{"formula": "aqueous-phase conversion of [Ru(H₂O)₆]³⁺ to [Ru(C₄H₄O₆)(H₂O)₄]⁺ by uptake of C₄H₄O₆²⁻ and loss of 2 H₂O", "case": "ligand, in any protonation state: L-tartrate", "xc": "ωB97M-V/SMD//B3LYP-D4 with no outer waters", "remark": "this method missed its lab check; the method's mean absolute error on like measurements is 8.1 log units", "log K for binding at 25 °C": 24.3, "standard Gibbs energy of reaction (ΔrG°) at 25 °C [kJ mol⁻¹]": -138.5}
{"formula": "dried non-crystalline SiO₂ with strained, surface-exposed Si and free OH at an areal density of 1.4 nm⁻²", "case": "Si atom (in C6H16NSi; bonded to 2 H and N, and to O of the surface) of reacted SiH3(NiPr2) (split into C6H16NSi (on O) and H (on Si)), surface coverage 0.69 nm⁻²", "xc": "PBEsol ΔSCF on r²SCAN+rVV10 geometries", "remark": "not checked against measurements; one small patch, and a learned potential made the glass; the surface is metastable, as it has a lower form; other products may be lower", "Si 2p3/2 XPS chemical shift vs. the Si atom bonded to 3 H and N in the free SiH₃(NiPr₂) molecule [eV]": 0.35}